First-principles data

With PBE, we obtain for V2O5 [R-3m] a minimum optical phonon frequency ω_min at the Γ point (imaginary modes negative) of -47.59 cm-1.

With MACE-MPA-0 (machine-learned potential), we obtain for CdSc2PbO6 [P-6m2] a minimum optical phonon frequency ω_min at the Γ point (imaginary modes negative) of -178.2 cm-1.

With Stillinger-Weber (force field), we obtain for a free-standing 2D crystal of WS2 (biaxially strained in plane by -0.75%) a minimum optical phonon frequency ω_min at the Γ point (imaginary modes negative) of 277.3 cm-1.

With PBE+D3, we obtain for hexagonal InN (under biaxial strain of +1.5% in the (0001) plane) a minimum optical phonon frequency ω_min at the Γ point (imaginary modes negative) of 84.68 cm-1.

Calculations on NbReS4 [P-6m2] with r2SCAN+rVV10 yield a minimum optical phonon frequency ω_min at the Γ point (imaginary modes negative) of 28.20 cm-1.

Calculations on Ru2NiAl [Fm-3m] (pressure: 6 GPa) with SevenNet-l3i5 (machine-learned potential) yield a minimum optical phonon frequency ω_min at the Γ point (imaginary modes negative) of 181.7 cm-1.

With PBE+D3(BJ), we obtain for SnSe2 [P-3m1] (constrained to the PtSe2 lattice) a minimum optical phonon frequency ω_min at the Γ point (imaginary modes negative) of 182.9 cm-1.

With PBEsol, we obtain for GeSi5N8 [R-3m] a minimum optical phonon frequency ω_min at the Γ point (imaginary modes negative) of 219.9 cm-1, a mean clamped-ion dielectric constant of 5.576, a directionally averaged long-wavelength refractive index of 2.361 and an optical anisotropy Δn (n_e − n_o) of 0.025.

Calculations on Sc2MoN2O2 [P-6m2] with PET-OMat-S (machine-learned potential) yield a minimum optical phonon frequency ω_min at the Γ point (imaginary modes negative) of -141.6 cm-1.

With MACE-MPA-0+D3(BJ) (machine-learned potential), we obtain for Ga2Al2GeO8 [C2/m] a minimum optical phonon frequency ω_min at the Γ point (imaginary modes negative) of 144.1 cm-1.

Calculations on InSc2BN4 [Cm] with PBEsol yield a minimum optical phonon frequency ω_min at the Γ point (imaginary modes negative) of -459.6 cm-1.

Calculations on CsRb3F2Br2 [I4/mmm] with PBE yield a minimum optical phonon frequency ω_min at the Γ point (imaginary modes negative) of -81.30 cm-1, a mean clamped-ion dielectric constant of 2.263, a directionally averaged long-wavelength refractive index of 1.504 and an optical anisotropy Δn (n_e − n_o) of -0.007.